| crystal | system | functional | remark | result |
|---|---|---|---|---|
| Si0.5Ge0.5(100)-(2×1):Cl (one Cl per dimer atom) | etch step (*Ge)(*Si)GeCl2 + Cl2(g) → (*Si)GeCl3 + *GeCl (Cl2 breaking the Ge-Ge back bond; once the site has reacted with 1 Cl2), at the Ge that starts bonded to Cl at 2.18, Cl at 2.27, Si at 2.44 and Ge at 2.52 Å, whose 2.52 Å bond breaks, 1.22 nm² cell | transition-state theory on RPBE//r2SCAN+rVV10 | r2SCAN+rVV10 missed its lab check on barriers; a lower path may exist; includes the strain of a crowded layer; one random arrangement of the alloy | log10 of the rate of crossing the barrier in s⁻¹ (from the gas at 1 Torr, per free site, 25 °C) -20.5; log10 of the rate of crossing the barrier in s⁻¹ (from the gas at 1 Torr, per free site, 250 °C) -10.6; log10 of the rate of crossing the barrier in s⁻¹ (from the gas at 1 Torr, per free site, 600 °C) -5.2 |
| gas-phase silylation TS for NbF5 + Si2Cl6 → Nb(SiCl3)F4 + SiCl3F | singlet PES | ωB97X-D3(BJ) | - | Si-F distance (forming bond) 1.70 Å; Si-F Mayer bond order (forming bond) 0.76 |
| OH-covered a-InGaZnO4 with 6.9 OH nm⁻² | reaction O-H* + O-SiH2Cl* → (O)2SiH2* + HCl (later ligand exchange; following O-H* + SiH2Cl2 → O-SiH2Cl* + HCl; the grafted Si is bonded to one O of the surface), surface supercell of 1.16 nm² | r2SCAN+rVV10 | may be largely strain; one patch of a glass that a learned potential made | length of the new Si-O bond in the product 1.63 Å |
| Ga2O3 with an amorphous structure | O atom (bonded to 3 Ga; 1.67 Å from the defect) at an O vacancy (charge +2; the missing O was bonded to 3 Ga; nearest metals Ga at 1.7 Å, Ga at 2.0 Å, Ga at 2.0 Å, Ga at 3.0 Å and Ga at 3.5 Å) | DFT-r2SCAN | not checked against measurements; a learned potential made the glass; includes a lasting rearrangement of the glass; without the cell's charged background, about 0.2 eV higher per unit of positive charge; with the core hole its sign may differ | initial-state O 1s binding-energy shift (relative to its element's mean in the defect-free film) -0.25 eV; initial-state O 1s binding-energy shift (relative to the same atom without the defect) 0.27 eV |